| Formula | System | Theory | Magnetic moment summed over the atomic spheres of the GeBr at 17.18 fs [μB] | Magnetic moment summed over the atomic spheres of the GeBr at 39.28 fs [μB] | Magnetic moment summed over the atomic spheres of the GeBr at 60.11 fs [μB] | Magnetic moment summed over the atomic spheres of the GeBr at 88.26 fs [μB] | Magnetic moment summed over the atomic spheres of the GeBr at 118.31 fs [μB] | Magnetic moment summed over the atomic spheres of the GeBr at 154.31 fs [μB] |
|---|---|---|---|---|---|---|---|---|
| p(2×2)-reconstructed Ge(100) slab (initially adsorbate-free, tilted dimers) with Br added at a surface density of 6.3 nm⁻² | recoil ejection of GeBr from the surface, kick along the outward normal to the group GeBr as a whole, which has 3 Ge-Ge bonds to the surface and whose Ge lies 2.18 Å below the highest atom, 1.28 nm² cell at 0 K, one trajectory after a recoil of 7.012 eV | r2SCAN molecular dynamics | 0.00 | 0.00 | 0.00 | 0.00 | 0.00 | 0.00 |